DFT results

r2SCAN gives monoclinic ZnTi3V2N6 (space group Pc, #7) a density of 5.64 g/cm³ and a cohesive energy of 5.88 eV/atom.
r2SCAN gives tetragonal PaFe4Ni8 (space group I4/mmm, #139) a bulk modulus of 191 GPa.
r2SCAN gives triclinic HfFeCu2 (space group P-1, #2) a volume of 13.7 Å³/atom.
r2SCAN+rVV10 predicts that monoclinic Au2SnMoS6 (space group P2_1/m, #11) has a formation energy of -0.19 eV/atom.
r2SCAN predicts that orthorhombic Ba2RhO5 (space group Pnma, #62) has a calculated band gap of 0.75 eV.
r2SCAN gives tetragonal Cu2Zn3O4 (space group I-42m, #121) a density of 5.88 g/cm³, an energy above competing phases of 151 meV/atom and a cohesive energy of 3.73 eV/atom.
r2SCAN predicts that tetragonal ScRuMoO6 (space group P4_2nm, #102) has a volume of 11.3 Å³/atom.
PBE0 gives FeGa3O6 (space group P-6m2) a largest atomic moment of 3.73 μB, a magnetisation of 0.00 T and a lead of parallel spins over the best other order of -310 meV per magnetic atom.